Relaxed structures from a DFT study of these cases:
- HfCl4 adsorbed on a full inhibitor layer of trichloro(propyl)silane (bound by Si(nPr)Cl3 + H* → SiC3H7Cl2* + HCl; 2.5 per nm²) on amorphous HfO2 with 6.7 OH per nm²
- the reaction HfCl4 → HfCl3* + Cl* at a full inhibitor layer of trichloro(propyl)silane (bound by Si(nPr)Cl3 + H* → SiC3H7Cl2* + HCl; 2.5 per nm²) on amorphous HfO2 with 6.7 OH per nm²
- the reaction O-H* + HfCl4 → O-HfCl3* + HCl at a full inhibitor layer of trichloro(propyl)silane (bound by Si(nPr)Cl3 + H* → SiC3H7Cl2* + HCl; 2.5 per nm²) on amorphous HfO2 with 6.7 OH per nm²
- the reaction O-[C3H7Cl2Si]* + HfCl4 → O-HfCl3* + [C3H7Cl2Si]Cl* at a full inhibitor layer of trichloro(propyl)silane (bound by Si(nPr)Cl3 + H* → SiC3H7Cl2* + HCl; 2.5 per nm²) on amorphous HfO2 with 6.7 OH per nm²
- HfCl4 adsorbed on a full inhibitor layer of trichloro(propyl)silane (bound by Si(nPr)Cl3 + H* → SiC3H7Cl2* + HCl; 2.5 per nm²), less one molecule per cell, on amorphous HfO2 with 6.7 OH per nm²
- the reaction O-H* + HfCl4 → O-HfCl3* + HCl at a full inhibitor layer of trichloro(propyl)silane (bound by Si(nPr)Cl3 + H* → SiC3H7Cl2* + HCl; 2.5 per nm²), less one molecule per cell, on amorphous HfO2 with 6.7 OH per nm²
- the reaction O-[C3H7Cl2Si]* + HfCl4 → O-HfCl3* + [C3H7Cl2Si]Cl* at a full inhibitor layer of trichloro(propyl)silane (bound by Si(nPr)Cl3 + H* → SiC3H7Cl2* + HCl; 2.5 per nm²), less one molecule per cell, on amorphous HfO2 with 6.7 OH per nm²

They can include metastable forms and reference structures, such as a clean host or a free molecule. Learned potentials proposed many of the starting structures, and made any amorphous part.

A slab (C9Cl10H32Hf29O63Si3), relaxed in r2SCAN+rVV10 with the first 49 atoms held:
146
Lattice="11.0452 0 0 -0.3012 10.8186 0 0 0 32.5" pbc="T T F"
H 3.936 6.808 6
O 4.147 7.473 6.655
H 0.503 1.544 7.021
H 2.618 3.776 7.005
O 1.034 0.885 7.479
O 1.971 3.436 7.627
H 6.892 8.544 7.691
O 1.544 9.102 7.869
O 9.528 8.735 8.066
Hf 3.057 7.979 8.209
H 4.377 10.627 8.22
O 2.018 6.307 8.3
O 4.565 9.685 8.312
O 6.901 8.257 8.61
Hf -0.088 9.996 8.559
O 10.165 4.413 8.75
Hf 2.333 1.742 8.914
O 4.261 1.958 8.916
Hf 1.026 4.792 8.981
H 6.879 6.044 8.958
O 9.872 0.572 9.287
O 6.962 5.309 9.578
O 7.571 2.533 9.751
Hf 8.725 8.243 9.782
O 1.72 0.124 9.932
Hf 5.617 9.168 10.042
O 1.548 3.061 10.13
Hf 8.717 4.309 10.109
O 3.958 7.954 10.117
Hf 5.618 2.347 10.356
O 9.403 6.454 10.389
O 10.53 9.066 10.431
O 5.564 0.263 10.567
Hf 8.797 1.012 10.78
O 7.66 9.826 10.836
O 0.983 5.385 10.872
O 5.046 4.194 10.951
O 6.887 7.56 10.973
O 9.74 2.813 11.216
Hf 6.206 5.764 11.69
O 1.466 8.172 11.661
Hf 0.733 10.249 11.7
Hf -0.152 6.857 11.828
Hf 0.517 3.438 11.92
O 7.726 4.499 11.956
O 4.279 2.079 12.061
O 6.846 1.814 12.203
Hf 3.387 7.977 12.179
O 5.192 9.052 12.168
O 9.969 0.142 12.243
O 0.974 1.469 12.311
O 4.178 6.108 12.336
O 10.305 5.029 12.602
O 2.825 10.168 12.585
Hf 5.177 0.312 12.672
Hf 3.998 4.02 12.696
O 9.413 8.09 12.779
Hf 7.395 8.704 12.755
O 2.096 3.77 13.195
O 6.783 6.871 13.473
Hf 7.435 3.115 13.649
O 6.662 10.433 13.554
O 5.672 4.141 13.667
O 0.464 9.872 13.709
O 0.403 6.846 13.905
Hf 10.788 1.048 13.965
O 8.83 1.697 14.181
O 10.95 3.13 14.23
O 3.042 8.07 14.22
O 4.376 0.342 14.571
Hf 10.206 5.138 14.592
Hf 10.186 8.579 14.747
Hf 2.264 10.099 14.728
O 8.261 4.676 14.779
O 7.987 8.784 14.837
H 5.7 5.027 14.894
O 1.598 1.164 14.996
O 6.493 1.776 15.095
O 3.201 5.004 15.09
Hf 7.956 0.162 15.185
Hf 1.809 3.328 15.183
Hf 1.97 6.781 15.367
Hf 7.406 6.768 15.417
O 9.666 10.526 15.361
O 9.465 6.832 15.579
O 0.777 5.026 15.814
O 5.803 5.523 15.765
O 1.009 8.566 15.847
O 3.594 2.73 16.013
Hf 4.931 1.331 16.264
O 6.345 7.998 16.693
O 3.193 10.394 16.719
Hf 4.274 4.699 16.92
H 6.343 9.461 16.934
O 3.156 6.623 17.025
O 6.512 10.513 17.015
H 5.675 7.55 17.227
Cl 8.586 1.947 17.275
O 5.639 3.076 17.317
H 6.585 3.254 17.376
Cl 0.657 2.504 17.615
H 3.209 7.082 17.872
Cl 8.179 5.453 17.968
O 2.922 4.171 18.314
Si 2.887 10.192 18.287
O 5.263 5.7 18.444
Cl 8.997 8.942 18.366
H 0.796 9.053 18.545
H 0.579 10.784 18.633
Hf 8.138 0.097 18.764
Cl 4.036 1.165 18.981
Si 1.534 3.864 18.991
C 1.214 9.966 18.983
Cl 0.368 5.55 19.063
Cl 4.069 8.699 19.091
Si 6.56 5.531 19.329
H 6.883 7.817 19.994
Cl 9.705 1.096 20.217
Cl 6.656 3.72 20.325
H 1.775 2.009 20.539
C 6.908 6.871 20.544
C 1.241 9.882 20.531
Cl 6.316 10.635 20.487
H 9.054 6.652 20.595
C 1.59 3.081 20.659
H 1.786 7.782 20.679
H 0.052 8.091 20.724
H 2.185 10.273 20.932
H 0.46 10.535 20.922
H 3.643 3.677 20.994
C 1.023 8.469 21.049
H 0.611 3.174 21.137
H 6.062 6.905 21.242
C 8.228 6.736 21.309
C 2.689 3.711 21.527
H 2.466 4.772 21.687
H 8.576 8.846 21.688
H 8.223 5.802 21.877
H 1.047 8.446 22.14
C 8.48 7.911 22.245
H 3.091 1.953 22.722
H 9.398 7.769 22.818
C 2.826 3.003 22.868
H 7.656 8.034 22.951
H 1.888 3.033 23.427
H 3.602 3.461 23.483

A slab (C9Cl10H32Hf29O63Si3), relaxed in r2SCAN+rVV10 with the first 49 atoms held:
146
Lattice="11.0452 0 0 -0.3012 10.8186 0 0 0 32.5" pbc="T T F"
H 3.936 6.808 6
O 4.147 7.473 6.655
H 0.503 1.544 7.021
H 2.618 3.776 7.005
O 1.034 0.885 7.479
O 1.971 3.436 7.627
H 6.892 8.544 7.691
O 1.544 9.102 7.869
O 9.528 8.735 8.066
Hf 3.057 7.979 8.209
H 4.377 10.627 8.22
O 2.018 6.307 8.3
O 4.565 9.685 8.312
O 6.901 8.257 8.61
Hf -0.088 9.996 8.559
O 10.165 4.413 8.75
Hf 2.333 1.742 8.914
O 4.261 1.958 8.916
Hf 1.026 4.792 8.981
H 6.879 6.044 8.958
O 9.872 0.572 9.287
O 6.962 5.309 9.578
O 7.571 2.533 9.751
Hf 8.725 8.243 9.782
O 1.72 0.124 9.932
Hf 5.617 9.168 10.042
O 1.548 3.061 10.13
Hf 8.717 4.309 10.109
O 3.958 7.954 10.117
Hf 5.618 2.347 10.356
O 9.403 6.454 10.389
O 10.53 9.066 10.431
O 5.564 0.263 10.567
Hf 8.797 1.012 10.78
O 7.66 9.826 10.836
O 0.983 5.385 10.872
O 5.046 4.194 10.951
O 6.887 7.56 10.973
O 9.74 2.813 11.216
Hf 6.206 5.764 11.69
O 1.466 8.172 11.661
Hf 0.733 10.249 11.7
Hf -0.152 6.857 11.828
Hf 0.517 3.438 11.92
O 7.726 4.499 11.956
O 4.279 2.079 12.061
O 6.846 1.814 12.203
Hf 3.387 7.977 12.179
O 5.192 9.052 12.168
O 9.953 0.162 12.265
O 0.977 1.473 12.337
O 4.172 6.111 12.33
Hf 5.146 0.301 12.646
O 10.297 5.033 12.587
O 2.8 10.176 12.557
Hf 4.014 4.012 12.749
Hf 7.384 8.701 12.743
O 9.409 8.095 12.774
O 2.09 3.817 13.183
O 6.758 6.876 13.471
O 6.673 10.453 13.504
Hf 7.475 3.121 13.622
O 5.749 4.223 13.617
O 0.46 9.906 13.724
O 0.393 6.877 13.898
Hf 10.788 1.068 13.993
O -0.074 3.147 14.234
O 3.039 8.107 14.229
O 8.852 1.722 14.259
O 4.386 0.206 14.549
Hf 10.215 5.148 14.567
Hf 10.161 8.586 14.729
O 8.273 4.693 14.78
O 7.97 8.767 14.817
Hf 2.238 10.091 14.759
H 5.776 4.908 14.871
O 3.216 5.144 14.995
Hf 7.92 0.121 15.148
O 1.576 1.215 15.092
O 6.555 1.859 15.11
Hf 1.858 3.339 15.189
O 3.871 2.84 15.437
Hf 7.417 6.709 15.386
Hf 1.961 6.79 15.353
O 9.638 10.516 15.371
O 9.462 6.836 15.597
O 0.777 5.055 15.744
O 5.861 5.357 15.797
O 1.021 8.6 15.829
Hf 4.968 1.297 16.142
O 6.209 10.622 16.654
Hf 4.237 4.647 16.776
O 6.459 7.823 16.777
O 3.086 10.626 16.829
H 6.14 9.663 16.882
O 3.159 6.54 17.057
H 5.712 7.427 17.24
H -0.072 10.487 17.331
O 2.344 3.793 17.375
O 5.129 2.826 17.598
H 9.834 8.265 17.724
H 3.293 7.044 17.869
H 8.76 9.622 18.117
Cl 8.068 5.137 18.154
H 1.178 8.382 18.232
C -0.16 10.068 18.335
Si 2.717 10.194 18.347
Cl 10.889 2.702 18.388
H 5.591 2.812 18.443
C 9.693 9.123 18.39
O 5.072 5.441 18.499
Si 1.363 4.102 18.628
Cl 0.37 5.911 18.566
C 1.131 9.352 18.731
H 11.022 0.09 19.008
Cl 4.208 8.899 19.02
Cl 7.908 1.251 19.187
Si 6.412 5.53 19.339
H 9.567 8.717 19.398
H 6.759 7.872 19.542
Cl 3.235 1.024 19.558
H 1.149 9.147 19.809
H 3.234 3.65 20.085
C 2.23 4.045 20.273
C 6.672 7.08 20.297
H 2.877 6.105 20.398
Cl 6.376 3.899 20.707
H 8.788 6.924 20.696
H 5.741 7.277 20.843
H 1.725 3.304 20.902
C 2.345 5.378 21.023
Hf 8.802 2.141 21.163
H 1.35 5.794 21.194
C 7.868 7.144 21.248
H 8.064 9.3 21.159
Cl 9.783 4.223 21.505
Cl 10.599 0.758 21.604
C 7.972 8.512 21.911
H 7.78 6.366 22.011
H 4.071 4.811 22.215
C 3.066 5.215 22.354
H 7.082 8.728 22.506
H 8.842 8.574 22.567
Cl 7.431 1.581 22.932
H 3.154 6.17 22.874
H 2.523 4.526 23.006

A slab (C9Cl10H32Hf29O63Si3), relaxed in r2SCAN+rVV10 with the first 49 atoms held:
146
Lattice="11.0452 0 0 -0.3012 10.8186 0 0 0 32.5" pbc="T T F"
H 3.936 6.808 6
O 4.147 7.473 6.655
H 0.503 1.544 7.021
H 2.618 3.776 7.005
O 1.034 0.885 7.479
O 1.971 3.436 7.627
H 6.892 8.544 7.691
O 1.544 9.102 7.869
O 9.528 8.735 8.066
Hf 3.057 7.979 8.209
H 4.377 10.627 8.22
O 2.018 6.307 8.3
O 4.565 9.685 8.312
O 6.901 8.257 8.61
Hf -0.088 9.996 8.559
O 10.165 4.413 8.75
Hf 2.333 1.742 8.914
O 4.261 1.958 8.916
Hf 1.026 4.792 8.981
H 6.879 6.044 8.958
O 9.872 0.572 9.287
O 6.962 5.309 9.578
O 7.571 2.533 9.751
Hf 8.725 8.243 9.782
O 1.72 0.124 9.932
Hf 5.617 9.168 10.042
O 1.548 3.061 10.13
Hf 8.717 4.309 10.109
O 3.958 7.954 10.117
Hf 5.618 2.347 10.356
O 9.403 6.454 10.389
O 10.53 9.066 10.431
O 5.564 0.263 10.567
Hf 8.797 1.012 10.78
O 7.66 9.826 10.836
O 0.983 5.385 10.872
O 5.046 4.194 10.951
O 6.887 7.56 10.973
O 9.74 2.813 11.216
Hf 6.206 5.764 11.69
O 1.466 8.172 11.661
Hf 0.733 10.249 11.7
Hf -0.152 6.857 11.828
Hf 0.517 3.438 11.92
O 7.726 4.499 11.956
O 4.279 2.079 12.061
O 6.846 1.814 12.203
Hf 3.387 7.977 12.179
O 5.192 9.052 12.168
O 9.953 0.163 12.265
O 0.976 1.473 12.337
O 4.171 6.11 12.327
Hf 5.145 0.301 12.647
O 10.298 5.032 12.587
O 2.799 10.176 12.558
Hf 7.384 8.701 12.744
Hf 4.014 4.011 12.751
O 9.408 8.094 12.775
O 2.089 3.818 13.185
O 6.753 6.877 13.467
O 6.673 10.453 13.507
Hf 7.475 3.119 13.623
O 5.75 4.219 13.616
O 0.458 9.906 13.724
O 0.392 6.877 13.897
Hf 10.789 1.066 13.996
O -0.074 3.145 14.233
O 3.039 8.108 14.229
O 8.853 1.718 14.26
O 4.385 0.21 14.549
Hf 10.218 5.147 14.566
Hf 10.161 8.585 14.732
O 8.273 4.695 14.775
O 7.968 8.763 14.818
Hf 2.237 10.094 14.758
H 5.767 4.912 14.867
O 3.216 5.148 14.996
O 1.58 1.211 15.092
O 6.558 1.859 15.113
Hf 7.921 0.118 15.152
Hf 1.859 3.338 15.191
O 3.871 2.845 15.426
Hf 7.425 6.701 15.381
Hf 1.959 6.792 15.352
O 9.64 10.513 15.379
O 9.468 6.834 15.601
O 0.78 5.056 15.74
O 5.852 5.367 15.788
O 1.02 8.604 15.829
Hf 4.965 1.306 16.14
O 6.211 10.629 16.659
Hf 4.23 4.662 16.778
O 6.531 7.785 16.828
O 3.106 10.621 16.835
H 6.148 9.681 16.92
O 3.143 6.541 17.061
H 5.792 7.39 17.304
O 2.346 3.795 17.373
H -0.037 10.491 17.408
O 5.109 2.837 17.598
H 9.819 8.306 17.828
H 3.3 7.055 17.863
Cl 8.014 4.875 18.087
H 1.209 8.366 18.218
Cl 10.859 2.678 18.251
H 8.808 9.692 18.275
C -0.096 10.07 18.414
Si 2.777 10.16 18.353
H 5.557 2.8 18.45
O 5.082 5.483 18.491
C 9.732 9.159 18.51
Si 1.315 4.068 18.596
Cl 0.337 5.887 18.562
C 1.192 9.32 18.752
Cl 4.282 8.849 18.974
H 0.089 0.095 19.097
Cl 7.777 1.241 19.238
Si 6.446 5.46 19.297
H 6.967 7.774 19.527
H 9.628 8.75 19.52
Cl 3.337 0.961 19.592
H 1.234 9.078 19.822
H 3.114 3.53 20.108
C 2.114 3.943 20.27
C 6.958 6.948 20.251
H 2.824 5.973 20.502
H 8.003 6.797 20.546
Cl 6.211 3.853 20.697
H 1.567 3.193 20.854
C 2.233 5.246 21.072
Hf 8.528 2.205 21.237
H 1.245 5.692 21.204
H 5.04 7.286 21.212
H 6.298 9.451 21.28
Cl 9.548 4.294 21.442
C 6.103 7.302 21.474
Cl 10.35 0.846 21.675
C 6.469 8.674 22.029
H 6.241 6.536 22.243
H 3.869 4.572 22.335
H 7.524 8.712 22.313
C 2.873 5.009 22.434
H 5.874 8.921 22.91
Cl 7.176 1.646 23.025
H 2.267 4.321 23.028
H 2.969 5.942 22.993

A slab (C9Cl6H32Hf28O63Si3), relaxed in r2SCAN+rVV10 with the first 49 atoms held:
141
Lattice="11.0452 0 0 -0.3012 10.8186 0 0 0 30" pbc="T T F"
H 3.936 6.808 6
O 4.147 7.473 6.655
H 0.503 1.544 7.021
H 2.618 3.776 7.005
O 1.034 0.885 7.479
O 1.971 3.436 7.627
H 6.892 8.544 7.691
O 1.544 9.102 7.87
O 9.528 8.735 8.066
Hf 3.057 7.979 8.209
H 4.377 10.627 8.22
O 2.018 6.307 8.3
O 4.565 9.685 8.312
O 6.901 8.257 8.61
Hf -0.088 9.996 8.559
O 10.165 4.413 8.75
Hf 2.333 1.742 8.914
O 4.261 1.958 8.916
Hf 1.026 4.792 8.981
H 6.879 6.044 8.958
O 9.872 0.572 9.287
O 6.962 5.309 9.578
O 7.571 2.533 9.751
Hf 8.725 8.243 9.782
O 1.72 0.124 9.932
Hf 5.617 9.168 10.042
O 1.548 3.061 10.13
Hf 8.717 4.309 10.109
O 3.958 7.954 10.117
Hf 5.618 2.347 10.356
O 9.403 6.454 10.389
O 10.53 9.066 10.431
O 5.564 0.263 10.567
Hf 8.797 1.012 10.78
O 7.66 9.826 10.836
O 0.983 5.385 10.872
O 5.046 4.194 10.951
O 6.887 7.56 10.973
O 9.74 2.813 11.216
Hf 6.206 5.764 11.69
O 1.466 8.172 11.661
Hf 0.733 10.249 11.7
Hf -0.152 6.857 11.828
Hf 0.517 3.438 11.92
O 7.726 4.499 11.956
O 4.279 2.079 12.061
O 6.846 1.814 12.203
Hf 3.387 7.977 12.179
O 5.192 9.052 12.168
O 9.952 0.162 12.269
O 0.977 1.473 12.339
O 4.172 6.112 12.33
Hf 5.149 0.301 12.645
O 10.298 5.033 12.588
O 2.799 10.177 12.559
Hf 7.384 8.699 12.745
Hf 4.014 4.01 12.751
O 9.41 8.097 12.773
O 2.087 3.822 13.179
O 6.764 6.877 13.475
O 6.67 10.452 13.508
Hf 7.478 3.126 13.618
O 5.754 4.231 13.606
O 0.46 9.909 13.726
O 0.393 6.88 13.898
Hf 10.79 1.068 13.996
O -0.074 3.146 14.235
O 3.035 8.109 14.231
O 8.854 1.721 14.259
O 4.392 0.192 14.553
Hf 10.213 5.152 14.568
Hf 10.16 8.591 14.727
O 8.274 4.693 14.776
H 5.768 4.926 14.847
O 7.975 8.775 14.817
Hf 2.239 10.086 14.759
O 3.208 5.153 14.986
Hf 7.923 0.124 15.147
O 1.582 1.216 15.096
O 6.553 1.865 15.098
Hf 1.855 3.339 15.184
O 3.878 2.85 15.398
Hf 7.417 6.714 15.402
Hf 1.955 6.79 15.353
O 9.643 10.521 15.386
O 9.467 6.844 15.594
O 0.772 5.057 15.746
O 5.847 5.371 15.775
O 1.018 8.606 15.833
Hf 4.965 1.309 16.126
O 6.245 10.674 16.696
Hf 4.235 4.655 16.76
O 6.461 7.853 16.768
O 3.108 10.614 16.843
H 6.164 9.715 16.921
O 3.143 6.53 17.064
H 5.76 7.445 17.288
O 2.34 3.776 17.354
H -0.061 10.553 17.485
O 5.1 2.824 17.587
H 9.793 8.356 17.775
H 3.305 7.039 17.868
Cl 8.077 5.202 17.995
H 1.187 8.378 18.179
H 8.789 9.706 18.33
Si 2.765 10.159 18.358
Cl 10.911 2.684 18.488
H 5.506 2.826 18.463
O 5.092 5.441 18.471
C 9.717 9.159 18.516
C -0.111 10.074 18.467
Si 1.379 4.079 18.626
Cl 0.373 5.887 18.592
C 1.182 9.308 18.75
Cl 4.265 8.861 19.021
H 0.081 0.06 19.197
Si 6.451 5.391 19.29
H 9.63 8.673 19.492
Cl 3.281 0.975 19.592
H 6.855 7.706 19.749
H 1.243 9.023 19.808
H 3.295 3.62 20.024
C 2.315 4.059 20.237
H 3.004 6.109 20.231
Cl 6.516 3.628 20.407
C 6.788 6.825 20.401
H 8.92 6.555 20.605
H 1.816 3.363 20.919
C 2.514 5.416 20.924
H 5.905 6.976 21.034
H 1.544 5.859 21.161
C 8.054 6.712 21.256
H 8.349 8.847 21.501
H 7.988 5.826 21.895
H 4.332 4.864 21.975
C 8.272 7.949 22.118
C 3.35 5.29 22.191
H 3.498 6.263 22.664
H 9.186 7.867 22.709
H 7.437 8.096 22.807
H 2.862 4.635 22.916

A slab (C9Cl6H32Hf28O63Si3), relaxed in r2SCAN+rVV10 with the first 49 atoms held:
141
Lattice="11.0452 0 0 -0.3012 10.8186 0 0 0 30" pbc="T T F"
H 3.936 6.808 6
O 4.147 7.473 6.655
H 0.503 1.544 7.021
H 2.618 3.776 7.005
O 1.034 0.885 7.479
O 1.971 3.436 7.627
H 6.892 8.544 7.691
O 1.544 9.102 7.87
O 9.528 8.735 8.066
Hf 3.057 7.979 8.209
H 4.377 10.627 8.22
O 2.018 6.307 8.3
O 4.565 9.685 8.312
O 6.901 8.257 8.61
Hf -0.088 9.996 8.559
O 10.165 4.413 8.75
Hf 2.333 1.742 8.914
O 4.261 1.958 8.916
Hf 1.026 4.792 8.981
H 6.879 6.044 8.958
O 9.872 0.572 9.287
O 6.962 5.309 9.578
O 7.571 2.533 9.751
Hf 8.725 8.243 9.782
O 1.72 0.124 9.932
Hf 5.617 9.168 10.042
O 1.548 3.061 10.13
Hf 8.717 4.309 10.109
O 3.958 7.954 10.117
Hf 5.618 2.347 10.356
O 9.403 6.454 10.389
O 10.53 9.066 10.431
O 5.564 0.263 10.567
Hf 8.797 1.012 10.78
O 7.66 9.826 10.836
O 0.983 5.385 10.872
O 5.046 4.194 10.951
O 6.887 7.56 10.973
O 9.74 2.813 11.216
Hf 6.206 5.764 11.69
O 1.466 8.172 11.661
Hf 0.733 10.249 11.7
Hf -0.152 6.857 11.828
Hf 0.517 3.438 11.92
O 7.726 4.499 11.956
O 4.279 2.079 12.061
O 6.846 1.814 12.203
Hf 3.387 7.977 12.179
O 5.192 9.052 12.168
O 9.948 0.159 12.273
O 0.976 1.465 12.336
O 4.174 6.113 12.329
Hf 5.157 0.306 12.645
O 10.295 5.037 12.593
O 2.799 10.177 12.563
Hf 7.385 8.7 12.744
Hf 4.019 4.013 12.756
O 9.407 8.1 12.773
O 2.094 3.805 13.164
O 6.765 6.875 13.479
O 6.68 10.453 13.504
Hf 7.483 3.125 13.62
O 5.758 4.226 13.618
O 0.463 9.901 13.727
O 0.38 6.885 13.899
Hf 10.793 1.061 13.996
O -0.069 3.147 14.204
O 3.043 8.107 14.224
O 8.863 1.722 14.265
O 4.401 0.197 14.548
Hf 10.204 5.151 14.574
Hf 10.16 8.586 14.728
Hf 2.253 10.086 14.747
O 8.266 4.695 14.788
O 7.974 8.776 14.821
H 5.775 4.915 14.872
O 3.213 5.128 14.96
Hf 7.93 0.123 15.146
O 1.589 1.204 15.088
O 6.562 1.859 15.09
Hf 1.851 3.325 15.165
Hf 1.958 6.786 15.334
O 3.866 2.828 15.415
Hf 7.394 6.73 15.407
O 9.652 10.514 15.399
O 9.452 6.847 15.601
O 0.782 5.064 15.736
O 5.841 5.367 15.797
O 1.034 8.597 15.844
Hf 4.984 1.302 16.135
O 6.338 7.905 16.692
O 6.254 10.661 16.691
Hf 4.212 4.637 16.755
O 3.162 10.615 16.837
H 6.158 9.687 16.866
O 3.125 6.488 17.024
H 5.616 7.485 17.173
O 2.305 3.711 17.363
O 5.166 2.859 17.55
Cl 10.504 2.904 17.591
H 0.463 9.573 17.838
H 3.144 6.966 17.863
H 0.763 0.473 18.133
Cl 8.05 5.523 18.127
Si 2.649 10.347 18.343
H 5.585 2.875 18.419
Si 1.084 3.935 18.403
O 5.031 5.44 18.474
C 0.822 10.337 18.538
Cl 0.509 5.901 18.683
Cl 3.468 8.613 19.168
Si 6.35 5.501 19.346
H 9.361 9.404 19.275
H 9.738 0.317 19.606
Cl 3.842 0.93 19.579
H 6.337 7.833 19.924
C 0.263 10.091 19.939
C 9.785 10.157 19.946
H 1.511 2.21 20.065
C 1.388 3.296 20.106
H 3.497 3.762 20.17
H 0.592 9.11 20.296
Cl 6.557 3.722 20.421
C 6.453 6.919 20.52
H 0.968 0.005 20.645
H 0.48 3.49 20.688
H 8.583 7.164 20.732
C 2.605 3.942 20.779
H 2.472 5.028 20.811
H 9.384 9.983 20.946
H 5.56 6.859 21.156
C 7.716 7.002 21.379
H 7.886 6.046 21.885
H 7.419 9.076 21.936
H 3.002 2.329 22.169
C 2.838 3.409 22.187
C 7.623 8.115 22.415
H 3.713 3.873 22.645
H 1.975 3.606 22.826
H 8.549 8.211 22.985
H 6.812 7.922 23.122

A slab (C9Cl10H32Hf29O63Si3), relaxed in r2SCAN+rVV10 with the first 49 atoms held:
146
Lattice="11.0452 0 0 -0.3012 10.8186 0 0 0 32.5" pbc="T T F"
H 3.936 6.808 6
O 4.147 7.473 6.655
H 0.503 1.544 7.021
H 2.618 3.776 7.005
O 1.034 0.885 7.479
O 1.971 3.436 7.627
H 6.892 8.544 7.691
O 1.544 9.102 7.869
O 9.528 8.735 8.066
Hf 3.057 7.979 8.209
H 4.377 10.627 8.22
O 2.018 6.307 8.3
O 4.565 9.685 8.312
O 6.901 8.257 8.61
Hf -0.088 9.996 8.559
O 10.165 4.413 8.75
Hf 2.333 1.742 8.914
O 4.261 1.958 8.916
Hf 1.026 4.792 8.981
H 6.879 6.044 8.958
O 9.872 0.572 9.287
O 6.962 5.309 9.578
O 7.571 2.533 9.751
Hf 8.725 8.243 9.782
O 1.72 0.124 9.932
Hf 5.617 9.168 10.042
O 1.548 3.061 10.13
Hf 8.717 4.309 10.109
O 3.958 7.954 10.117
Hf 5.618 2.347 10.356
O 9.403 6.454 10.389
O 10.53 9.066 10.431
O 5.564 0.263 10.567
Hf 8.797 1.012 10.78
O 7.66 9.826 10.836
O 0.983 5.385 10.872
O 5.046 4.194 10.951
O 6.887 7.56 10.973
O 9.74 2.813 11.216
Hf 6.206 5.764 11.69
O 1.466 8.172 11.661
Hf 0.733 10.249 11.7
Hf -0.152 6.857 11.828
Hf 0.517 3.438 11.92
O 7.726 4.499 11.956
O 4.279 2.079 12.061
O 6.846 1.814 12.203
Hf 3.387 7.977 12.179
O 5.192 9.052 12.168
O 9.937 0.159 12.265
O 0.953 1.47 12.323
O 4.171 6.108 12.339
O 10.31 5.027 12.606
O 2.807 10.162 12.554
Hf 5.165 0.305 12.663
Hf 4.007 4.023 12.698
O 9.401 8.101 12.765
Hf 7.373 8.726 12.759
O 2.113 3.73 13.224
O 6.797 6.839 13.43
O 6.658 10.461 13.556
Hf 7.437 3.09 13.668
O 5.671 4.136 13.679
O 0.454 9.89 13.713
O 0.39 6.854 13.893
Hf 10.756 1.054 13.988
O 3.027 8.089 14.212
O 8.816 1.7 14.284
O -0.084 3.138 14.254
O 4.301 0.34 14.532
Hf 10.197 5.129 14.593
Hf 10.141 8.566 14.719
Hf 2.224 10.105 14.737
O 8.251 4.68 14.762
O 7.973 8.763 14.843
O 1.591 1.208 15.03
H 5.776 4.793 15.037
O 3.212 5.046 15.079
O 6.492 1.891 15.191
Hf 1.844 3.316 15.211
Hf 7.92 0.107 15.265
Hf 1.936 6.806 15.328
Hf 7.327 6.708 15.355
O 9.665 10.486 15.353
O 9.418 6.82 15.558
O 0.805 5.04 15.777
O 1.001 8.559 15.826
O 5.906 5.255 15.93
O 5.795 7.945 15.951
Hf 4.981 1.171 16.235
O 3.72 2.833 16.223
H 4.941 7.573 16.206
H 5.83 9.351 16.312
O 5.989 10.378 16.445
O 2.986 10.522 16.8
Hf 4.141 4.794 16.94
O 3.301 6.76 16.933
Cl 0.332 2.732 17.648
Cl 8.624 0.965 17.711
H 3.261 7.265 17.766
H -0.087 10.466 17.78
Cl 7.718 7.123 18.142
H 0.403 8.822 18.13
O 5.654 1.853 18.181
O 2.651 4.394 18.236
Si 2.309 10.254 18.251
C 0.523 9.858 18.457
O 5.299 5.274 18.553
Cl 0.127 5.981 18.636
H 4.876 2.113 18.704
Cl 8.037 4.016 18.683
Si 1.208 4.234 18.864
Si 6.712 5.583 19.179
Cl 3.354 8.736 19.238
Cl 2.996 1.084 19.455
H 9.036 9.568 19.486
Hf 7.161 1.529 19.657
C 0.065 10.016 19.915
H 9.974 8.184 20.044
H 0.226 0.258 20.138
C 9.82 9.257 20.178
Cl 6.282 10.187 20.262
C 1.118 3.785 20.646
H 0.839 9.655 20.6
H 1.329 2.72 20.774
H 8.994 6.244 20.948
Cl 9.083 1.801 21.021
H 0.094 3.942 20.999
H 3.119 4.514 21.039
C 6.835 6.065 20.951
H 6.587 7.135 20.98
Cl 5.719 2.773 21.086
H 9.455 9.431 21.192
H 1.86 5.693 21.355
C 2.114 4.632 21.457
H 6.053 5.541 21.506
H 8.396 4.745 21.63
C 8.21 5.822 21.585
C 2.122 4.24 22.928
H 8.146 7.507 22.947
H 2.435 3.201 23.048
C 8.305 6.427 22.979
H 1.126 4.341 23.366
H 9.286 6.244 23.421
H 2.809 4.866 23.501
H 7.552 5.996 23.642
